First-principles data

## fergusonite LuNbO4 in C2/c, +1% uniaxial strain along [010]
HSE12s+SOC results
calculated minimum direct energy gap: 5.742 eV
harmonic mean of the directional hole effective masses: 1.685 m0
strain-induced change in total energy: 0.779 meV atom⁻¹
uniaxial stress (tension positive): 2.115 GPa